First-principles data

| Formula | System | Functional | Remark | Result |
|---|---|---|---|---|
| wurtzite AlN with Mg and Zr substituting for 12.5% and 12.5% of all cations, respectively, and occupying entire [0001] cation columns | zero stress, Al₃₆Mg₆Zr₆N₄₈ supercell, homogeneous polarization switching via the layered hexagonal phase | LDA | not checked against measurements | ΔEsw (switching barrier) 116.8 meV per formula unit; relative energy of the reversed state (initial state = 0, dopants not redistributed) 4.3 meV per formula unit; Ps = ΔP/2 along the c axis 115.0 μC/cm² |
| Hf-O bond breaking by F⁻(aq) in HfO₂ modeled as a HfF₃-OHf(OH)₃ cluster | 3 additional explicit H₂O, etchant at 1 mol L⁻¹, path starting with binding of the new group at the metal center | PBE0-D3(BJ)/SMD//B3LYP-D4 | this method missed its lab check; the metal has fewer neighbors than in many solids, so may react far more easily than its film; the metal may hold too few waters; ωB97M-V's barriers on metals are below measured ones; forms with a further bridge, which can be much lower, were left out | ΔG‡ at 25 °C (maximum rise in G from the reactants or any prior minimum) 65.8 kJ mol⁻¹; decadic logarithm of the Eyring–Polanyi rate per bond in s⁻¹ at 25 °C with etchant at 1 mol dm⁻³ 1.3 |